Calculations on imidazole adsorbed on amorphous Al₂O₃ with 7.2 OH/nm² (1.11 nm² cell) with transition-state theory on r²SCAN+rVV10 (remark: not checked against measurements; one patch of a glass that a learned potential made; the slab has a lower form) yield an Arrhenius E_a for molecular desorption at 250 °C of 1.42 eV, a log10(ν_des / s⁻¹) for desorption of the intact molecule at 250 °C of 17.3, a 150 °C rate constant for desorption as the intact molecule, as log10(k/s⁻¹) of 0.3, a 250 °C rate constant for desorption as the intact molecule, as log10(k/s⁻¹) of 3.6, a 350 °C rate constant for desorption as the intact molecule, as log10(k/s⁻¹) of 5.8 and a 450 °C rate constant for desorption as the intact molecule, as log10(k/s⁻¹) of 7.3. With transition-state theory on optB88-vdW//r²SCAN+rVV10, we obtain for (cyclopentadienyl)trimethoxohafnium adsorbed on a full inhibitor layer of (dimethylamino)trimethylsilane (bound by SiMe3(NMe2) → SiC5H14N* + ½ H2; 1.9 per nm²), less one molecule per cell, on bare Ru(0001) (1.57 nm² cell) (remark: not checked against measurements; with estimated vibrations) an Arrhenius E_a for molecular desorption at 250 °C of 2.16 eV, a 150 °C rate constant for desorption as the intact molecule, as log10(k/s⁻¹) of -2.7, a 250 °C rate constant for desorption as the intact molecule, as log10(k/s⁻¹) of 2.3 and a 350 °C rate constant for desorption as the intact molecule, as log10(k/s⁻¹) of 5.6. With transition-state theory on optB88-vdW//r²SCAN+rVV10, we obtain for (tert-butylimido)tris(dimethylamido)tantalum adsorbed on a full inhibitor layer of (dimethylamino)trimethylsilane (bound by SiMe3(NMe2) + H* → SiC3H9* + C2H7N; 0.7 per nm²) on methyl-functionalized amorphous SiO₂ (model of SiOCH) with 2.8 Si-CH₃/nm² and 1.4 OH/nm² (1.45 nm² cell) (remark: not checked against measurements; one patch of a glass that a learned potential made; the slab may have a lower form; with estimated vibrations) an Arrhenius E_a for molecular desorption at 250 °C of 1.17 eV, a 150 °C rate constant for desorption as the intact molecule, as log10(k/s⁻¹) of 5.8, a 250 °C rate constant for desorption as the intact molecule, as log10(k/s⁻¹) of 8.5 and a 350 °C rate constant for desorption as the intact molecule, as log10(k/s⁻¹) of 10.3. With transition-state theory on r²SCAN+rVV10, we obtain for TaCl5 adsorbed on clean molybdenum (110) surface (1.12 nm² cell) an Arrhenius E_a for molecular desorption at 250 °C of 4.66 eV, a log10(ν_des / s⁻¹) for desorption of the intact molecule at 250 °C of 17.4, a 150 °C rate constant for desorption as the intact molecule, as log10(k/s⁻¹) of -38.1, a 250 °C rate constant for desorption as the intact molecule, as log10(k/s⁻¹) of -27.5, a 350 °C rate constant for desorption as the intact molecule, as log10(k/s⁻¹) of -20.3 and a 450 °C rate constant for desorption as the intact molecule, as log10(k/s⁻¹) of -15.1. Calculations on MoCl5 adsorbed on amorphous Ta₂O₅ with 4.7 OH/nm² (1.27 nm² cell) with transition-state theory on optB88-vdW//r²SCAN+rVV10 (remark: not checked against measurements; includes a surface proton's move; one patch of a glass that a learned potential made; the slab has a lower form) yield an Arrhenius E_a for molecular desorption at 250 °C of 2.35 eV, a 150 °C rate constant for desorption as the intact molecule, as log10(k/s⁻¹) of -9.9, a 250 °C rate constant for desorption as the intact molecule, as log10(k/s⁻¹) of -4.6, a 350 °C rate constant for desorption as the intact molecule, as log10(k/s⁻¹) of -0.9 and a 450 °C rate constant for desorption as the intact molecule, as log10(k/s⁻¹) of 1.7. With transition-state theory on r²SCAN+rVV10, we obtain for tetrakis(ethylmethylamido)hafnium adsorbed on clean tungsten (110) surface (1.13 nm² cell) (remark: crowded by its periodic images) an Arrhenius E_a for molecular desorption at 250 °C of 3.83 eV, a log10(ν_des / s⁻¹) for desorption of the intact molecule at 250 °C of 23.9, a 150 °C rate constant for desorption as the intact molecule, as log10(k/s⁻¹) of -21.7, a 250 °C rate constant for desorption as the intact molecule, as log10(k/s⁻¹) of -12.9, a 350 °C rate constant for desorption as the intact molecule, as log10(k/s⁻¹) of -7.0 and a 450 °C rate constant for desorption as the intact molecule, as log10(k/s⁻¹) of -2.8. Calculations on tetrakis(dimethylamido)hafnium adsorbed on bare NiAl(110) (0.92 nm² cell) with transition-state theory on r²SCAN+rVV10 (remark: not checked against measurements; crowded by its periodic images) yield an Arrhenius E_a for molecular desorption at 250 °C of 2.30 eV, a log10(ν_des / s⁻¹) for desorption of the intact molecule at 250 °C of 23.5, a 150 °C rate constant for desorption as the intact molecule, as log10(k/s⁻¹) of -3.9, a 250 °C rate constant for desorption as the intact molecule, as log10(k/s⁻¹) of 1.3, a 350 °C rate constant for desorption as the intact molecule, as log10(k/s⁻¹) of 4.9 and a 450 °C rate constant for desorption as the intact molecule, as log10(k/s⁻¹) of 7.4. Calculations on Mo(CO)6 adsorbed on a full inhibitor layer of butanoic acid (bound by nPrCOOH + NH2* → C4H7O2* + NH3; 4.3 per nm²), less one molecule per cell, on a-Si₃N₄ surface bearing 4.3 NH₂ groups and 4.3 NH groups per nm² (1.16 nm² cell) with transition-state theory on HSE06-D3(BJ)//r²SCAN+rVV10 (remark: not checked against measurements; one patch of a glass that a learned potential made; the slab has a lower form; with estimated vibrations) yield an Arrhenius E_a for molecular desorption at 250 °C of 0.55 eV, a 150 °C rate constant for desorption as the intact molecule, as log10(k/s⁻¹) of 9.9, a 250 °C rate constant for desorption as the intact molecule, as log10(k/s⁻¹) of 11.1 and a 350 °C rate constant for desorption as the intact molecule, as log10(k/s⁻¹) of 12.0.